Relaxed structures from a DFT study of these cases:
- a regular As-As bond with added N near the interface of Al2O3 on As-terminated In0.5Ga0.5As(001)
- a regular As-As bond near the interface of Al2O3 on As-terminated In0.5Ga0.5As(001)

They can include metastable forms and reference structures, such as a clean host or a free molecule. Learned potentials proposed many of the starting structures, and made any amorphous part.

A periodic cell (Al58As56Ga24H4In24NO81, net moment 1 μB), relaxed in r2SCAN:
248
Lattice="11.849 0 0 0 11.7451 0 -0.5169 -0.4714 31.2563" pbc="T T T"
As 0.92 0.717 0.223
As 7.942 2.038 0.239
As 4.138 4.718 0.231
As 8.107 7.748 0.251
As 10.629 4.816 0.417
H 5.249 5.733 0.452
As 0.648 6.486 0.508
As 3.446 9.333 0.624
As 9.59 9.703 0.644
In 11.793 2.737 1.568
In 5.773 8.72 1.552
Ga 2.634 11.448 1.605
In 5.72 2.915 1.68
Ga 8.507 -0.008 1.759
Ga 2.603 5.709 1.916
Ga 8.99 5.934 1.86
In 11.677 8.599 1.886
As 4.091 1.29 3.017
As 10.069 1.375 3.12
As 7.373 4.405 3.113
As 4.166 7.19 3.192
As 7.23 10.163 3.223
As 1.399 4.103 3.309
As 1.379 10.119 3.311
As 10.116 7.28 3.52
Ga 8.675 2.824 4.582
Ga 2.833 2.709 4.679
In 5.696 5.704 4.688
Ga 2.787 8.629 4.687
In 11.57 11.605 4.672
In 5.634 11.655 4.656
In 11.697 5.634 4.783
Ga 8.631 8.741 4.775
As 1.403 1.279 6.133
As 7.307 1.357 6.09
As 4.154 4.191 6.167
As 10.003 4.218 6.174
As 1.433 7.174 6.18
As 7.265 7.211 6.167
As 4.1 10.141 6.163
As 10.02 10.171 6.21
Ga 8.652 -0.097 7.606
In 11.655 2.755 7.604
Ga 2.779 5.685 7.602
Ga 8.648 5.739 7.612
In 11.644 8.648 7.625
In 5.694 8.681 7.65
Ga 2.727 11.574 7.641
In 5.748 2.767 7.655
As 4.121 1.295 9.1
As 10.042 1.313 9.084
As 1.395 4.249 9.064
As 7.303 4.285 9.121
As 4.114 7.152 9.08
As 10.01 7.2 9.092
As 1.367 10.12 9.128
As 7.306 10.174 9.081
Ga 2.761 2.792 10.529
Ga 8.695 2.796 10.527
In 11.601 5.684 10.519
Ga 2.747 8.603 10.534
In 11.605 -0.154 10.6
In 5.725 -0.145 10.599
In 5.68 5.727 10.613
Ga 8.65 8.704 10.555
As 1.387 1.365 11.998
As 7.333 1.377 12.027
As 10.052 4.199 12.027
As 1.342 7.145 11.978
As 7.268 7.253 12.034
As 4.164 10.027 11.985
As 4.111 4.202 12.082
As 9.981 10.159 12.088
Ga 2.799 -0.182 13.301
Ga 8.636 5.709 13.369
Ga 2.648 5.657 13.457
In 11.608 8.613 13.453
Ga 8.633 -0.052 13.568
In -0.191 2.777 13.569
In 5.772 2.777 13.593
In 5.737 8.692 13.645
As 1.323 10.267 14.736
As 4.137 1.163 14.86
As 3.983 7.117 14.908
As 9.951 7.114 14.858
As 7.317 4.419 15.003
As 10.087 1.346 15.11
As 1.362 4.244 15.097
As 7.261 10.324 15.106
Ga 2.684 8.82 16.136
Ga 8.808 8.782 16.288
Ga 2.731 2.526 16.369
Ga 8.757 3.007 16.421
In 5.495 5.671 16.518
In 11.526 5.762 16.463
In -0.167 -0.224 16.58
In 5.559 0.015 16.791
As 6.642 7.828 17.505
As 0.71 7.967 17.475
As 4.574 3.496 17.631
As 2.067 0.532 17.679
H 8.491 0.466 17.812
As 7.423 1.546 17.82
As 10.618 9.457 17.91
As 4.566 9.126 17.979
As 10.082 4.466 18.249
N 5.006 10.715 18.673
H 1.108 7.716 18.913
Al 3.113 3.829 19.412
O 9.689 -0.275 19.718
O 1.506 4.554 19.758
O 6.992 5.764 19.779
O 0.044 1.924 19.934
Al -0.085 3.699 19.876
Al 7.008 7.744 19.927
Al 1.59 0.981 19.994
Al 8.742 5.643 19.969
O 7.062 9.486 20.195
Al 7.484 1.767 20.256
O 2.892 2.288 20.4
O 8.859 7.411 20.373
Al 8.382 10.622 20.442
Al 10.452 1.025 20.494
O 9.18 2.313 20.541
O 3.898 5.042 20.541
Al 5.626 10.723 20.479
O 7.154 0.116 20.761
O 6.045 2.722 20.793
Al 5.574 5.596 20.811
Al 2.205 5.76 21.003
O 5.536 7.346 21.031
Al 4.475 1.887 21.073
O 1.146 -0.175 21.211
O 2.693 7.434 21.35
O 4.652 0.253 21.415
O 0.425 6.338 21.524
O 11.241 3.794 21.62
O 8.861 4.94 21.616
Al 9.868 8.228 21.642
O -0.277 8.837 21.775
O 9.191 9.873 21.839
O 4.848 9.766 21.892
Al 9.408 3.298 22.037
Al 4.236 8.148 21.969
O 10.57 0.754 22.275
Al 1.131 7.813 22.307
Al 0.658 10.354 22.313
O 6.33 5.095 22.385
Al 6.205 3.319 22.547
O 2.036 4.82 22.544
O 7.846 2.581 22.646
O 4.366 2.833 22.604
Al 0.223 5 22.632
Al 7.984 5.854 22.914
O 9.266 7.175 22.98
O 1.944 9.359 22.954
Al 2.763 3.369 23.074
Al 9.761 10.85 23.186
Al 4.835 11.171 23.169
Al -0.367 1.868 23.327
O 1.301 2.487 23.396
O 5.968 0.915 23.713
O 10.147 2.985 23.707
O 4.106 7.633 23.697
O 11.425 10.667 23.782
O 8.522 0.054 23.975
Al 7.568 1.531 24.038
O 1.243 7.284 24.028
O 3.614 0.56 24.111
O 6.096 10.176 24.219
O -0.371 5.172 24.321
O 7.088 6.978 24.282
O 6.161 3.24 24.38
O 8.382 4.849 24.395
Al 4.707 1.964 24.525
Al 2.595 8.57 24.502
O 9.021 9.442 24.472
Al 8.797 7.721 24.621
O 3.264 3.33 24.791
Al 5.38 7.171 24.797
O 3.728 9.948 24.786
Al 10.008 4.286 24.926
Al 7.685 10.48 24.856
O 0.003 1.337 24.982
Al 6.739 4.729 25.149
Al 1.505 2.335 25.311
Al 0.81 6.151 25.308
Al -0.129 -0.345 25.363
O 5.126 5.502 25.365
Al 3.056 -0.319 25.606
O 7.955 1.683 25.824
Al 5.282 9.901 25.814
Al 3.64 4.653 25.934
O 9.586 6.982 25.945
O 1.372 10.731 25.908
O 2.436 5.862 25.96
O 2.501 1.261 26.311
O 4.993 1.988 26.322
O 0.935 3.601 26.328
O 5.333 8.15 26.271
O 2.212 8.395 26.271
O 10.35 0.036 26.472
O 9.892 3.462 26.481
O 7.108 10.248 26.489
Al 9.578 1.667 26.623
Al 6.616 2.373 26.771
O 6.879 4.133 26.782
O 4.428 11.097 26.832
O 0.281 6.708 26.913
Al 10.575 7.569 27.247
O 11.167 9.255 27.23
Al 1.165 9.544 27.301
O 3.515 3.843 27.532
Al 2.142 6.973 27.47
Al 3.523 2.015 27.569
Al 1.113 3.64 28.046
Al 5.217 7.646 28.001
Al 10.655 10.819 27.975
Al 7.713 10.016 28.144
O 3.859 6.519 28.211
Al 9.707 3.708 28.335
O 8.449 8.464 28.299
O 9.415 1.923 28.393
O 6.94 2.041 28.439
Al 6.778 4.87 28.379
O 6.602 6.609 28.409
O 0.492 11.111 28.371
O 1.798 8.444 28.634
Al 4.775 11.186 28.593
O 1.875 2.11 28.66
O 11.363 4.11 28.742
O 1.692 5.311 28.726
O 9.066 11.099 28.678
O 8.487 4.934 28.788
O 10.356 6.782 28.849
O 4.715 9.157 28.786
O 4.49 1.313 28.913
O 6.579 11.16 28.935
Al 3.638 4.91 29.018
Al 8.455 6.882 29.085
Al 8.01 0.776 29.188
O 5.454 4.107 29.25
O 3 11.031 29.174
Al -0.073 5.756 29.349
Al 1.572 0.433 29.352
Al 3.073 9.274 29.574
Al 5.696 2.347 29.696
H 9.479 9.46 30.47

A periodic cell (Al58As56Ga24H4In24NO81, charge +1), relaxed in HSE06:
248
Lattice="11.849 0 0 0 11.7451 0 -0.5169 -0.4714 31.2563" pbc="T T T"
As 0.914 0.729 0.236
As 7.939 2.067 0.237
As 4.151 4.731 0.217
As 8.114 7.748 0.28
As 10.663 4.853 0.412
H 5.255 5.762 0.389
As 0.671 6.516 0.504
As 3.458 9.34 0.642
As 9.595 9.697 0.654
In 11.815 2.767 1.564
In 5.793 8.738 1.555
Ga 2.658 11.476 1.599
In 5.725 2.954 1.686
Ga 8.525 0.009 1.758
Ga 2.634 5.739 1.909
Ga 9.014 5.946 1.872
In 11.699 8.626 1.885
As 4.117 1.318 3.014
As 10.098 1.399 3.114
As 7.395 4.422 3.118
As 4.205 7.213 3.191
As 7.252 10.179 3.22
As 1.424 4.131 3.299
As 1.403 10.147 3.305
As 10.156 7.297 3.519
In 5.666 -0.059 4.643
Ga 8.707 2.844 4.584
Ga 2.862 2.741 4.679
In 5.74 5.742 4.697
Ga 2.822 8.662 4.679
In 11.605 11.636 4.671
In 11.736 5.658 4.781
Ga 8.668 8.762 4.772
As 1.435 1.311 6.14
As 7.333 1.379 6.088
As 4.197 4.223 6.166
As 10.049 4.242 6.174
As 1.471 7.202 6.171
As 7.318 7.232 6.185
As 4.138 10.184 6.156
As 10.056 10.198 6.208
Ga 8.687 -0.065 7.604
In 11.699 2.793 7.61
Ga 2.828 5.727 7.597
Ga 8.709 5.752 7.635
In 5.753 8.742 7.624
In 11.678 8.667 7.606
In 5.79 2.798 7.651
Ga 2.774 11.616 7.65
As 4.193 7.205 9.049
As 4.178 1.343 9.125
As 10.075 1.351 9.085
As 1.436 4.296 9.067
As 7.363 4.277 9.14
As 10.089 7.214 9.119
As 1.391 10.143 9.107
As 7.348 10.214 9.1
Ga 2.816 2.866 10.536
Ga 2.807 8.646 10.481
Ga 8.708 8.727 10.546
In 5.805 -0.072 10.624
In 11.628 -0.13 10.567
Ga 8.754 2.802 10.587
In -0.175 5.705 10.575
In 5.762 5.78 10.569
As 1.374 1.426 11.94
As 4.176 10.107 11.933
As 1.493 7.153 11.981
As 7.373 7.245 12.038
As 10.108 4.227 12.098
As 4.188 4.318 12.067
As 10.037 10.168 12.093
As 7.415 1.386 12.151
Ga 2.804 -0.069 13.232
In -0.092 8.661 13.347
Ga 8.712 5.739 13.479
In 5.678 8.619 13.469
In -0.163 2.747 13.61
In 5.894 2.997 13.571
Ga 2.789 5.725 13.569
Ga 8.747 -0.104 13.678
As 4.155 1.404 14.655
As 1.409 10.288 14.666
As 10.337 7.026 14.826
As 4.139 7.215 15.044
As 7.057 10.241 14.995
As 1.446 4.196 15.106
As 10.159 1.321 15.249
As 7.372 4.545 15.168
Ga 2.886 9.037 16.12
Ga 2.984 2.681 16.316
In 5.486 0.044 16.372
Ga 8.745 3.001 16.547
In -0.015 11.404 16.545
In -0.088 5.699 16.58
Ga 9.675 8.467 16.6
In 5.777 6.089 16.802
As 7.523 9.267 17.248
As 1.183 7.829 17.49
H 8.356 0.368 17.728
As 2.14 0.653 17.745
As 4.649 3.747 17.733
As 7.291 1.449 17.769
N 6.579 7.795 17.844
As 3.762 10.521 17.885
As 11.266 9.337 18.188
As 10.025 4.542 18.252
H 1.823 7.557 18.836
Al 3.022 3.958 19.418
O 1.398 4.631 19.747
Al 6.754 7.829 19.694
O 9.616 11.444 19.67
O 6.82 5.898 19.773
O -0.003 1.911 19.884
Al -0.164 3.709 19.869
Al 8.585 5.745 19.95
Al 1.582 1.023 20.089
O 6.827 9.589 20.129
Al 7.429 1.739 20.216
O 8.748 7.502 20.311
O 4.511 0.333 20.418
Al 8.297 10.612 20.389
Al 10.381 1.007 20.451
O 9.118 2.302 20.494
O 2.751 2.445 20.485
O 3.786 5.139 20.584
O 6.04 2.765 20.725
Al 5.636 10.828 20.723
Al 4.447 1.949 20.819
O 7.147 0.131 20.919
Al 5.433 5.748 20.856
Al 2.095 5.817 21.041
O 5.347 7.513 20.976
O 1.127 -0.153 21.264
O 2.582 7.5 21.403
O 11.141 3.813 21.585
O 8.712 4.945 21.56
O 0.346 6.358 21.585
Al 9.783 8.231 21.609
O -0.36 8.865 21.835
O 9.077 9.862 21.802
Al 9.312 3.304 21.986
Al 4.094 8.297 21.996
O 4.713 10.006 22.047
O 10.496 0.731 22.231
O 6.212 5.131 22.372
Al 1.031 7.829 22.377
Al 0.602 10.376 22.35
O 4.333 2.688 22.505
Al 6.136 3.331 22.461
O 1.95 4.769 22.519
O 7.758 2.544 22.611
Al 0.148 4.97 22.629
Al 2.695 3.266 22.907
Al 7.891 5.875 22.896
O 9.218 7.155 22.941
O 1.885 9.377 23.018
Al 9.676 10.815 23.17
Al 11.39 1.831 23.311
O 1.224 2.423 23.335
O 10.068 2.979 23.65
Al 4.75 10.965 23.599
O 5.856 0.756 23.705
O 4.072 7.699 23.702
O 11.351 10.708 23.787
O 8.441 0.013 23.984
Al 7.446 1.471 23.99
O 3.517 0.504 24.142
O 1.195 7.279 24.074
O 7.049 7.022 24.223
O 6.083 3.153 24.298
O 11.41 5.148 24.315
O 8.286 4.835 24.361
O 6.097 10.028 24.385
Al 4.619 1.922 24.46
Al 2.539 8.552 24.549
O 8.998 9.424 24.462
Al 8.767 7.702 24.59
O 3.207 3.294 24.671
Al 5.355 7.167 24.78
O 3.727 9.946 24.849
Al 9.925 4.262 24.883
O -0.071 1.357 24.986
Al 7.688 10.446 24.954
Al 6.652 4.629 25.102
Al 1.465 2.339 25.25
O 5.078 5.466 25.272
Al 0.772 6.087 25.318
Al -0.183 -0.33 25.374
Al 2.987 -0.326 25.683
O 7.863 1.646 25.786
Al 3.575 4.612 25.852
O 2.423 5.872 25.943
O 9.547 6.986 25.929
O 1.312 10.716 25.92
Al 5.297 9.828 25.999
O 2.432 1.27 26.299
O 4.921 1.957 26.267
O 0.936 3.634 26.265
O 5.301 8.07 26.31
O 2.188 8.41 26.304
O 9.823 3.429 26.432
O 10.284 0.014 26.473
Al 9.491 1.64 26.591
O 7.099 10.224 26.591
O 6.795 4.082 26.745
Al 6.536 2.318 26.761
O 0.257 6.694 26.903
O 4.391 11.088 26.876
Al 10.543 7.535 27.241
O 11.114 9.232 27.261
Al 1.103 9.529 27.334
O 3.481 3.832 27.471
Al 2.106 6.961 27.473
Al 3.47 2.013 27.552
Al 1.075 3.63 27.997
Al 5.177 7.591 28.046
Al 10.605 10.806 27.986
O 3.803 6.498 28.235
Al 9.663 3.683 28.29
Al 6.732 4.827 28.349
Al 7.675 9.99 28.256
O 9.351 1.908 28.356
O 6.88 1.997 28.419
O 6.561 6.561 28.436
O 8.39 8.437 28.371
O 0.444 11.103 28.373
O 1.834 2.106 28.63
O 1.755 8.428 28.649
Al 4.731 11.194 28.643
O 11.319 4.075 28.686
O 1.648 5.266 28.711
O 9.029 11.091 28.717
O 8.438 4.886 28.758
O 10.311 6.73 28.829
O 4.68 9.131 28.775
O 4.437 1.312 28.902
Al 3.585 4.873 28.988
O 6.527 11.144 29.004
Al 8.417 6.839 29.108
Al 7.974 0.778 29.201
O 5.405 4.069 29.213
O 2.958 11.016 29.183
Al 1.531 0.43 29.353
Al -0.127 5.702 29.36
Al 3.038 9.254 29.58
Al 5.655 2.33 29.694
H 9.487 9.439 30.48

A periodic cell (Al58As56Ga24H4In24NO81, charge +1), relaxed in HSE06:
248
Lattice="11.849 0 0 0 11.7451 0 -0.5169 -0.4714 31.2563" pbc="T T T"
As 0.914 0.726 0.232
As 7.946 2.073 0.238
As 4.153 4.727 0.215
As 8.11 7.744 0.277
As 10.659 4.846 0.408
H 5.256 5.758 0.398
As 0.666 6.51 0.501
As 3.461 9.339 0.646
As 9.591 9.692 0.652
In 11.811 2.763 1.559
In 5.793 8.734 1.555
Ga 2.655 11.472 1.598
In 5.722 2.948 1.683
Ga 8.524 0.007 1.752
Ga 2.629 5.734 1.903
Ga 9.008 5.94 1.866
In 11.693 8.618 1.882
As 4.112 1.313 3.009
As 10.093 1.395 3.108
As 7.389 4.417 3.112
As 4.199 7.207 3.185
As 7.249 10.178 3.216
As 1.419 4.126 3.293
As 1.395 10.141 3.298
As 10.148 7.291 3.514
In 5.657 -0.066 4.638
Ga 8.699 2.838 4.577
Ga 2.854 2.735 4.672
In 5.73 5.734 4.689
Ga 2.813 8.656 4.67
In 11.596 11.629 4.663
In 11.728 5.651 4.774
Ga 8.659 8.756 4.765
As 1.424 1.305 6.13
As 7.323 1.373 6.079
As 4.126 10.177 6.146
As 4.186 4.217 6.158
As 10.038 4.236 6.165
As 1.46 7.197 6.161
As 7.305 7.227 6.174
As 10.046 10.193 6.199
Ga 8.675 -0.072 7.594
In 5.778 2.792 7.64
In 11.685 2.784 7.599
Ga 2.814 5.721 7.587
Ga 8.692 5.746 7.621
In 5.739 8.734 7.615
In 11.665 8.66 7.595
Ga 2.761 11.609 7.638
As 4.176 7.199 9.038
As 4.163 1.337 9.109
As 10.061 1.344 9.074
As 1.419 4.29 9.053
As 7.348 4.272 9.127
As 10.069 7.21 9.101
As 1.375 10.138 9.094
As 7.334 10.208 9.086
Ga 2.798 2.857 10.519
Ga 2.787 8.639 10.468
Ga 8.69 8.72 10.533
In 5.789 -0.078 10.606
In 11.613 -0.137 10.557
Ga 8.737 2.795 10.573
In 11.648 5.696 10.552
In 5.743 5.771 10.556
As 1.358 1.423 11.927
As 4.159 10.105 11.912
As 4.166 4.306 12.049
As 1.457 7.148 11.956
As 7.354 7.236 12.022
As 7.394 1.382 12.134
As 10.089 4.22 12.083
As 10.017 10.162 12.079
Ga 2.791 -0.073 13.215
In -0.118 8.653 13.339
In 5.661 8.619 13.447
Ga 2.746 5.71 13.53
Ga 8.691 5.728 13.464
In -0.18 2.745 13.598
In 5.872 2.989 13.559
Ga 8.733 -0.102 13.657
As 4.14 1.393 14.649
As 1.388 10.289 14.639
As 10.309 7.013 14.811
As 4.08 7.217 14.98
As 7.042 10.239 14.973
As 1.428 4.19 15.098
As 10.133 1.324 15.229
As 7.352 4.533 15.157
Ga 2.846 9.027 16.099
Ga 2.961 2.664 16.311
In 5.469 0.031 16.368
In -0.044 11.402 16.512
Ga 8.727 2.991 16.554
In -0.127 5.676 16.572
Ga 9.612 8.419 16.602
In 5.681 6.062 16.711
As 7.449 9.237 17.222
As 1.128 7.831 17.457
H 8.345 0.343 17.715
As 2.114 0.638 17.731
As 4.63 3.743 17.726
As 7.281 1.422 17.772
N 6.355 7.841 17.752
As 3.736 10.501 17.864
As 11.215 9.356 18.143
As 9.992 4.519 18.242
H 1.755 7.576 18.812
Al 3.015 3.965 19.421
Al 6.387 7.904 19.576
O 9.608 11.421 19.681
O 1.382 4.627 19.752
O -0.007 1.896 19.89
Al -0.182 3.695 19.858
O 6.854 6.128 19.891
Al 8.645 5.848 19.97
Al 1.588 1.024 20.08
O 6.809 9.552 20.141
Al 7.434 1.702 20.223
O 9.205 7.458 20.239
O 4.551 0.341 20.384
Al 8.321 10.545 20.413
Al 10.376 0.987 20.458
O 9.116 2.279 20.504
O 2.761 2.44 20.462
O 3.778 5.14 20.593
O 6.058 2.752 20.727
Al 4.455 1.952 20.809
Al 5.652 10.836 20.752
O 7.177 0.088 20.943
Al 5.399 5.816 20.901
O 5.138 7.576 20.908
Al 2.064 5.807 21.044
O 1.193 -0.144 21.284
O 2.526 7.485 21.4
O 8.686 4.946 21.549
O 11.128 3.809 21.575
O 0.315 6.356 21.63
Al 9.916 8.2 21.623
O 9.127 9.818 21.817
O -0.277 8.901 21.872
Al 9.305 3.313 21.975
Al 3.96 8.377 22.027
O 4.707 10.04 22.068
O 10.52 0.709 22.235
O 6.195 5.155 22.375
Al 1.039 7.814 22.408
Al 0.685 10.385 22.374
O 4.331 2.689 22.495
Al 6.138 3.344 22.456
O 1.936 4.762 22.522
O 7.761 2.555 22.62
Al 0.13 4.95 22.639
Al 2.698 3.268 22.916
Al 7.906 5.885 22.894
O 9.241 7.152 22.952
O 1.998 9.363 22.997
Al 9.72 10.797 23.171
Al 11.393 1.824 23.318
O 1.228 2.42 23.343
O 10.076 2.983 23.643
Al 4.771 10.98 23.621
O 5.872 0.766 23.711
O 4.068 7.704 23.709
O 11.405 10.709 23.798
O 8.473 0.006 23.976
Al 7.472 1.461 23.981
O 1.189 7.321 24.115
O 3.533 0.512 24.157
O 7.059 7.036 24.215
O 6.071 3.175 24.291
O 11.415 5.148 24.329
O 8.287 4.84 24.36
O 6.123 10.039 24.394
Al 4.633 1.935 24.463
O 9.034 9.426 24.481
Al 8.785 7.704 24.59
Al 2.567 8.554 24.585
O 3.214 3.302 24.674
Al 5.367 7.182 24.776
Al 9.924 4.263 24.884
O 3.753 9.954 24.871
O -0.07 1.365 25
Al 7.72 10.448 24.959
Al 6.653 4.637 25.101
Al 1.471 2.344 25.259
O 5.085 5.483 25.279
Al 0.77 6.095 25.333
Al -0.162 -0.326 25.39
Al 3.009 -0.317 25.7
O 7.877 1.648 25.778
Al 3.582 4.624 25.854
O 2.426 5.88 25.946
O 9.555 6.987 25.937
O 1.335 10.716 25.928
Al 5.326 9.84 26.012
O 2.441 1.277 26.309
O 4.933 1.965 26.27
O 0.946 3.64 26.273
O 5.321 8.08 26.312
O 2.217 8.417 26.335
O 9.831 3.431 26.432
O 10.296 0.013 26.479
Al 9.506 1.642 26.589
O 7.124 10.234 26.597
O 6.805 4.085 26.742
Al 6.551 2.321 26.756
O 0.264 6.704 26.92
O 4.417 11.101 26.887
Al 10.546 7.546 27.251
O 11.129 9.239 27.271
Al 1.119 9.534 27.352
O 3.493 3.841 27.473
Al 2.114 6.962 27.492
Al 3.485 2.022 27.557
Al 1.088 3.638 28.004
Al 5.189 7.597 28.046
Al 10.619 10.812 27.995
O 3.816 6.502 28.24
Al 9.674 3.686 28.291
Al 6.744 4.831 28.344
Al 7.692 9.995 28.264
O 9.365 1.91 28.355
O 6.893 1.998 28.415
O 6.573 6.566 28.432
O 8.407 8.44 28.371
O 0.46 11.112 28.374
O 1.848 2.115 28.638
O 11.33 4.083 28.687
O 1.66 5.277 28.712
O 1.761 8.431 28.669
O 9.044 11.096 28.727
Al 4.746 11.201 28.653
O 8.448 4.889 28.756
O 10.315 6.736 28.836
O 4.692 9.136 28.78
O 4.45 1.319 28.907
Al 3.603 4.877 28.992
O 6.542 11.146 29.011
Al 8.424 6.842 29.109
Al 7.988 0.783 29.204
O 5.419 4.075 29.213
O 2.972 11.021 29.188
Al 1.545 0.439 29.359
Al -0.118 5.712 29.355
Al 3.051 9.259 29.588
Al 5.672 2.336 29.694
H 9.487 9.429 30.478

A periodic cell (Al58As56Ga24H4In24NO81, net moment 1 μB), relaxed in HSE06:
248
Lattice="11.849 0 0 0 11.7451 0 -0.5169 -0.4714 31.2563" pbc="T T T"
As 0.921 0.708 0.234
As 7.951 2.054 0.229
As 4.154 4.716 0.221
As 8.114 7.75 0.272
As 10.637 4.797 0.406
H 5.258 5.738 0.443
As 0.64 6.47 0.497
As 3.446 9.31 0.626
As 9.598 9.691 0.653
In 5.778 8.717 1.549
In 11.801 2.728 1.57
Ga 2.646 11.436 1.603
In 5.725 2.9 1.665
Ga 8.514 -0.013 1.751
Ga 2.608 5.703 1.9
Ga 8.999 5.909 1.856
In 11.687 8.579 1.878
As 4.113 1.271 3.011
As 10.083 1.361 3.117
As 7.377 4.38 3.104
As 4.182 7.175 3.18
As 7.242 10.148 3.215
As 1.41 4.093 3.3
As 1.386 10.098 3.302
As 10.135 7.255 3.511
Ga 8.686 2.803 4.58
Ga 2.846 2.688 4.67
In 5.709 5.685 4.676
Ga 2.8 8.61 4.68
In 5.65 11.632 4.653
In 11.582 11.581 4.663
In 11.712 5.615 4.78
Ga 8.645 8.712 4.767
As 1.419 1.249 6.124
As 7.323 1.327 6.087
As 4.179 4.163 6.156
As 10.029 4.19 6.172
As 1.45 7.147 6.177
As 7.286 7.174 6.161
As 4.122 10.115 6.159
As 10.045 10.137 6.201
In 5.768 2.737 7.649
In 11.679 2.724 7.598
Ga 2.803 5.654 7.595
Ga 8.674 5.705 7.618
In 5.714 8.642 7.634
In 11.666 8.619 7.622
Ga 2.751 11.55 7.642
Ga 8.673 11.611 7.598
As 4.152 1.271 9.109
As 10.082 1.264 9.075
As 1.421 4.213 9.06
As 7.33 4.235 9.124
As 4.159 7.103 9.076
As 10.047 7.165 9.097
As 1.399 10.077 9.127
As 7.319 10.133 9.066
Ga 8.729 2.734 10.521
Ga 2.794 2.776 10.546
In 11.644 5.648 10.521
Ga 2.795 8.559 10.526
Ga 8.668 8.67 10.544
In 5.707 5.666 10.619
In 5.748 11.552 10.589
In 11.644 11.551 10.597
As 1.428 1.323 11.998
As 7.364 1.303 12.028
As 10.098 4.141 12.008
As 1.413 7.088 11.977
As 7.289 7.207 12.023
As 4.197 9.989 11.992
As 4.152 4.167 12.133
As 10.013 10.113 12.071
Ga 8.662 5.643 13.332
Ga 2.824 11.521 13.322
In -0.191 8.562 13.391
Ga 2.722 5.662 13.537
Ga 8.682 -0.109 13.577
In -0.142 2.733 13.558
In 5.795 2.675 13.599
In 5.756 8.63 13.638
As 1.324 10.204 14.707
As 10.089 6.986 14.764
As 4.277 0.975 14.916
As 7.327 4.356 14.956
As 3.994 7.202 15.028
As 10.11 1.341 15.11
As 1.437 4.144 15.115
As 7.379 10.145 15.109
Ga 8.947 8.552 16.246
Ga 2.926 2.451 16.305
Ga 2.715 8.97 16.286
Ga 8.774 3.016 16.431
In 5.539 5.65 16.468
In -0.25 5.687 16.456
In -0.242 11.373 16.477
In 5.794 -0.244 16.818
As 0.715 7.908 17.441
As 7.034 7.564 17.452
As 1.894 0.586 17.726
As 4.625 3.499 17.676
As 7.457 1.541 17.802
H 8.617 0.56 17.868
As 10.64 9.365 17.885
As 10.074 4.49 18.244
As 3.22 10.285 18.405
N 4.921 10.858 18.656
H 1.089 7.638 18.882
Al 3.105 3.863 19.415
O 9.688 -0.272 19.728
O 1.494 4.57 19.76
O 6.96 5.793 19.776
Al -0.106 3.729 19.891
Al 6.98 7.8 19.886
O 0.022 1.949 19.951
Al 8.711 5.691 19.953
Al 1.56 1.014 20.079
O 7.021 9.545 20.098
Al 7.468 1.793 20.23
O 2.882 2.305 20.387
O 8.817 7.45 20.391
Al 8.349 10.653 20.422
Al 5.579 10.771 20.427
Al 10.424 1.039 20.504
O 9.162 2.33 20.547
O 3.88 5.08 20.536
O 7.125 0.147 20.737
O 6.042 2.745 20.8
Al 5.551 5.645 20.812
Al 2.186 5.787 21.008
O 5.495 7.4 20.977
Al 4.473 1.923 21.065
O 1.102 -0.129 21.284
O 4.622 0.291 21.419
O 2.669 7.462 21.354
O 0.414 6.352 21.528
O 11.23 3.824 21.628
O 8.855 4.964 21.59
Al 9.809 8.261 21.664
O -0.329 8.848 21.803
O 9.13 9.903 21.839
O 4.848 9.81 21.88
Al 9.401 3.326 22.033
Al 4.209 8.201 21.955
O 10.539 0.766 22.283
Al 1.102 7.831 22.307
Al 0.605 10.364 22.343
O 6.318 5.127 22.373
O 2.026 4.844 22.544
O 4.346 2.872 22.593
Al 6.194 3.341 22.555
Al 0.219 5.021 22.646
O 7.845 2.632 22.66
Al 7.979 5.841 22.9
O 9.185 7.204 22.989
O 1.901 9.376 22.96
Al 2.748 3.397 23.075
Al 4.857 11.245 23.134
Al 9.713 10.869 23.19
Al -0.374 1.875 23.317
O 1.289 2.512 23.38
O 5.968 0.996 23.671
O 10.15 2.996 23.702
O 4.087 7.668 23.682
O 11.367 10.67 23.802
O 8.491 0.075 23.995
Al 7.57 1.575 24.04
O 1.216 7.295 24.023
O 3.641 0.562 24.123
O 6.041 10.257 24.235
O -0.386 5.194 24.332
O 6.143 3.305 24.386
O 8.391 4.859 24.379
O 7.035 6.902 24.365
Al 4.699 1.999 24.527
Al 2.551 8.584 24.507
O 8.938 9.443 24.461
Al 8.737 7.722 24.643
O 3.239 3.34 24.788
Al 5.311 7.176 24.816
O 3.674 9.935 24.84
Al 10.002 4.288 24.923
Al 7.639 10.508 24.866
O 0.018 1.335 24.955
Al 6.72 4.827 25.127
Al 1.498 2.345 25.301
Al 0.772 6.196 25.325
Al -0.15 -0.328 25.37
O 5.058 5.516 25.374
Al 3.041 -0.307 25.61
O 7.938 1.724 25.822
Al 5.237 9.919 25.823
Al 3.591 4.661 25.941
O 1.347 10.749 25.919
O 2.389 5.871 25.974
O 9.562 7.023 25.957
O 2.496 1.275 26.301
O 4.981 2.03 26.319
O 0.922 3.593 26.329
O 5.296 8.167 26.276
O 2.136 8.387 26.264
O 10.347 0.084 26.482
O 9.879 3.48 26.485
O 7.074 10.244 26.494
Al 9.55 1.698 26.637
Al 6.602 2.447 26.745
O 6.869 4.205 26.761
O 4.411 11.129 26.84
O 0.238 6.72 26.942
O 11.138 9.284 27.239
Al 10.533 7.603 27.269
Al 1.133 9.556 27.304
O 3.478 3.853 27.537
Al 2.111 6.985 27.481
Al 3.508 2.025 27.565
Al 1.109 3.649 28.042
Al 5.191 7.665 28.006
Al 10.642 10.853 27.98
Al 7.697 10.034 28.144
O 3.836 6.537 28.214
Al 9.692 3.735 28.345
O 8.445 8.488 28.312
O 9.391 1.952 28.401
O 6.923 2.078 28.411
Al 6.764 4.909 28.369
O 6.582 6.645 28.425
O 0.477 11.124 28.383
O 1.792 8.47 28.631
Al 4.763 11.21 28.594
O 1.862 2.114 28.658
O 11.353 4.127 28.73
O 1.678 5.325 28.727
O 9.044 11.127 28.664
O 8.468 4.96 28.791
O 4.703 9.178 28.786
O 4.48 1.335 28.91
O 10.331 6.803 28.866
O 6.566 11.184 28.93
Al 3.621 4.925 29.013
Al 8.438 6.908 29.104
Al 7.982 0.803 29.169
O 5.442 4.133 29.229
O 2.998 11.052 29.192
Al -0.088 5.774 29.327
Al 1.563 0.443 29.358
Al 3.065 9.295 29.576
Al 5.687 2.376 29.674
H 9.475 9.451 30.477
